{"formula": "AgYSeS", "sg": "No. 156", "case": "under biaxial strain of +0.5% in the (0001) plane", "xc": "r²SCANh", "theoretical min. direct gap [eV]": 2.780}
{"formula": "Pd2Ta3", "sg": "No. 139", "xc": "r²SCAN-L", "mean atomic volume [Å^3/atom]": 16.9}
{"formula": "Al3Cu4Mo", "sg": "No. 123", "xc": "SevenNet-0 (machine-learned potential)", "G_VRH [GPa]": 35.82, "isotropic Young's modulus in the Voigt–Reuss–Hill (VRH) scheme [GPa]": 99.17, "elastic constant C11 [GPa]": 191.0, "elastic constant C12 [GPa]": 116.9, "elastic constant C13 [GPa]": 127.8, "elastic constant C33 [GPa]": 160.5}
{"formula": "Ta3MoN2", "sg": "P3m1", "xc": "PBEsol", "compression modulus [GPa]": 286}
{"formula": "Fe2SiGe", "sg": "P4/mmm", "xc": "r²SCAN+SOC", "theoretical E_gap [eV]": 0.00}
{"formula": "Zn3Cd3S2Se4", "sg": "No. 156", "xc": "PBEsol", "lowest ω_opt(Γ) (< 0 if imaginary) [cm-1]": 25.19}
{"formula": "Ga2Se2Te", "sg": "No. 109", "case": "uniaxial strain ∥ [001]: -2%", "xc": "PBEsol", "lowest ω_opt(Γ) (< 0 if imaginary) [cm-1]": 39.15, "orientation-averaged phonon thermal conductivity at room temperature [W/mK]": 1.691, "300 K lattice thermal conductivity (LTC) transverse to the c axis [W/mK]": 1.750, "phonon thermal conductivity along the c-axis at room temperature [W/mK]": 1.574, "direction-averaged lattice contribution to the thermal conductivity at room temperature with every element isotopically pure [W/mK]": 1.709}
{"formula": "ZnHgTe2", "sg": "P3m1", "case": "-1.5% biaxial strain in the (11-20) plane", "xc": "WC", "remark": "doubtful: the gap is so narrow that the bands may be crossed or inverted", "theoretical min. direct gap [eV]": 0.123}
{"formula": "NiTa", "sg": "No. 123", "xc": "HSE06", "compression modulus [GPa]": 220}
{"formula": "Sn2Cu2Sr", "sg": "No. 12", "case": "uniaxial strain ∥ [001]: +2%", "xc": "HSE06", "remark": "without LO-TO splitting", "highest phonon wavenumber at q = 0 (without LO–TO splitting) [cm-1]": 188}
{"formula": "RuLa2KO6", "sg": "No. 12", "xc": "r²SCAN", "remark": "not the ground state", "CBM effective mass [m_e]": 1.25}
{"formula": "Pt2Se3Te", "sg": "No. 156", "case": "uniaxial strain ∥ [1-100]: +1%", "xc": "LDA", "theoretical E_gap [eV]": 0.00}
{"formula": "Mo2WSe2Te4", "sg": "No. 187", "xc": "DD-PBE0", "theoretical min. direct gap [eV]": 0.836}
{"formula": "BiAuKCs", "sg": "No. 40", "xc": "AM05", "CBM effective mass [m_e]": 0.22}
{"formula": "CuCs3F6", "sg": "No. 2", "xc": "PBEsol", "lowest ω_opt(Γ) (< 0 if imaginary) [cm-1]": 32.54}
{"formula": "hafnium(IV) telluride (HfTe2)", "sg": "No. 166", "xc": "r²SCAN+D3(BJ)", "density of states within about 0.2 eV of the Fermi energy [states/eV per atom]": 0.161}